At the DFT-r2SCAN level, the (101) face of ordered Ag2Te0.5S2.5 (space group I4/m) shows a specific surface energy of 0.4 J/m^2. At the DFT-r2SCAN level, the (11-1) surface of BiAl(BO3)2 (space group C2) shows a specific surface energy of 0.8 J/m^2. At the DFT-r2SCAN level, the (041) surface of Sr3Ni2Ga3 (space group Cmcm) (no spin) (remark: perhaps lowered by a distortion) shows a specific surface energy of 0.6 J/m^2. At the DFT-r2SCAN level, the (210) face of half-Heusler HfCoBi (without spin polarization) (remark: may be polar) shows a specific surface energy of 1.8 J/m^2. At the DFT-r2SCAN level, the (001) face of LaTa2Ir2 (space group I4/mmm) shows a specific surface energy of 1.6 J/m^2. At the r²SCAN+rVV10 level, the (100) surface of BaCuSF (space group P4/nmm) shows a specific surface energy of 0.7 J/m^2. According to DFT-r2SCAN, the (001) surface of Ca3PdP2 (space group Pnma) has a specific surface energy of 1.0 J/m^2. At the DFT-r2SCAN level, the (111) face of Sc3Ir4Al (space group Pmmm) shows a specific surface energy of 2.2 J/m^2. At the r²SCAN+rVV10 level, the (210) face of Na3LaO3 (space group Pm-3m) shows a specific surface energy of 0.9 J/m^2. At the DFT-r2SCAN level, the (01-18) face of Fe6CoGe (space group R-3m) shows a specific surface energy of 2.2 J/m^2. At the DFT-r2SCAN level, the (111) face of A15 V3Sb shows a specific surface energy of 2.3 J/m^2. According to DFT-r2SCAN, the (011) surface of Mg2C3 (space group Pnnm) has a specific surface energy of 0.9 J/m^2. At the DFT-r2SCAN level, the (021) surface of YAlC (space group Cmcm) shows a specific surface energy of 1.6 J/m^2. At the DFT-r2SCAN level, the (110) face of fcc scandium shows a specific surface energy of 1.4 J/m^2. According to DFT-r2SCAN, the (51-2) face of AgCdAlTe3 (space group Cm) has a specific surface energy of 0.3 J/m^2. At the DFT-r2SCAN level, the (102) face of Ac2Ir (space group Pnma) shows a specific surface energy of 0.6 J/m^2.